orthorhombic Sn$_2$Si$_3$CGe$_4$(010) (space group No. 44), 4.0 Å thick film | GGA-PBE | average nearest-neighbor distance 2.441 Å | height difference between the highest and lowest nuclei in the film 2.787 Å | minimum atomic pair distance r$_{min}$ 2.070 Å
tetragonal YScInN$_3$(110) (space group No. 107), 7.0 Å thick film | r2SCAN meta-GGA | average nearest-neighbor distance 2.248 Å | height difference between the highest and lowest nuclei in the film 4.841 Å | minimum atomic pair distance r$_{min}$ 2.162 Å
trigonal YAlInN$_3$(11$\bar{2}$0) (space group No. 156), 4.8 Å thick film | GGA-PBEsol | average nearest-neighbor distance 2.070 Å | height difference between the highest and lowest nuclei in the film 3.457 Å | minimum atomic pair distance r$_{min}$ 1.937 Å
orthorhombic Ta$_2$AsP(100) (space group No. 44), 8.4 Å thick film | GGA-PBEsol | average nearest-neighbor distance 2.483 Å | height difference between the highest and lowest nuclei in the film 7.053 Å | minimum atomic pair distance r$_{min}$ 2.346 Å
Cd2SeTe (space group P3m1), (11-20) surface, 8.9 Å film | GGA-PBEsol | average nearest-neighbor distance 2.633 Å | height difference between the highest and lowest nuclei in the film 7.434 Å | minimum atomic pair distance r$_{min}$ 2.563 Å
orthorhombic Ir$_2$Co(100) (space group No. 71), 5.3 Å thick film | GGA-PBEsol | average nearest-neighbor distance 2.489 Å | height difference between the highest and lowest nuclei in the film 3.715 Å | minimum atomic pair distance r$_{min}$ 2.475 Å
Fe2CoMn (space group P4/mmm), (110) surface, 7.8 Å film | GGA-PBEsol | average nearest-neighbor distance 2.379 Å | height difference between the highest and lowest nuclei in the film 6.024 Å | minimum atomic pair distance r$_{min}$ 2.334 Å
CaAu2Cd, (110) film, about 7 Å thick, with Mg for the outermost Ca | GGA-PBEsol | average nearest-neighbor distance 2.850 Å | z$_{max}$ − z$_{min}$ of the atomic positions 4.699 Å | distance from a substituted site to the nearest host atom in the film 2.801 Å
Hf3TiC4 (space group P4/mmm), (110) surface, 6.8 Å film | GGA-PBEsol | average nearest-neighbor distance 2.201 Å | height difference between the highest and lowest nuclei in the film 4.601 Å | minimum atomic pair distance r$_{min}$ 2.075 Å
Ta2PdSe6 (space group C2/m), sheet, 2 layers | r²SCAN+D3(BJ) | average nearest-neighbor distance 2.527 Å | z$_{max}$ − z$_{min}$ of the atomic positions 10.09 Å | mean interlayer distance 6.233 Å
Fe2O3 (space group R-3c), (0001) surface, 8.8 Å film | GGA-PBEsol | average nearest-neighbor distance 1.839 Å | height difference between the highest and lowest nuclei in the film 7.523 Å | minimum atomic pair distance r$_{min}$ 1.804 Å
tetragonal Zr$_3$Ga$_2$(100) (space group No. 127), 7.4 Å thick film | GGA-PBE | average nearest-neighbor distance 2.749 Å | height difference between the highest and lowest nuclei in the film 5.864 Å | minimum atomic pair distance r$_{min}$ 2.649 Å
rhombohedral Ag$_2$Cu$_3$Cl$_4$Br(11$\bar{2}$0) (space group No. 160), 3.9 Å thick film | GGA-PBE | average nearest-neighbor distance 2.336 Å | height difference between the highest and lowest nuclei in the film 2.951 Å | minimum atomic pair distance r$_{min}$ 2.234 Å
tetragonal Zr$_2$CN(110) (space group No. 123), 7.0 Å thick film | GGA-PBE | average nearest-neighbor distance 2.271 Å | height difference between the highest and lowest nuclei in the film 4.742 Å | minimum atomic pair distance r$_{min}$ 2.198 Å
HgZnSSe (space group P3m1), (11-20) surface, 6.1 Å film | r2SCAN meta-GGA | average nearest-neighbor distance 2.362 Å | height difference between the highest and lowest nuclei in the film 4.422 Å | minimum atomic pair distance r$_{min}$ 2.248 Å
monoclinic Hf$_3$Zr$_2$S$_{10}$ (space group No. 12), freestanding sheet, number of layers: 1 | PBE+D3(BJ) | average nearest-neighbor distance 2.548 Å | z$_{max}$ − z$_{min}$ of the atomic positions 2.931 Å | lattice constant a 3.631 Å | lattice parameter b 31.40 Å